Simulation summary

r²SCAN+D3(BJ)-ATM run on In7As6Sb [P1], neutral vacancy on the As sublattice (site 3 of 6), 28-atom cell, from the pure elements (remark: doubtful: it includes the strain energy of another functional's geometry) finished: E_form = 2.79 eV
PET-OMAD-S (machine-learned potential) run on Ta2Nb3Ru5 [P2/m], neutral Ta-on-Ru antisite (next to 4 Nb, 6 Ru and 4 Ta), 30-atom cell, from the pure elements finished: E_form = 1.07 eV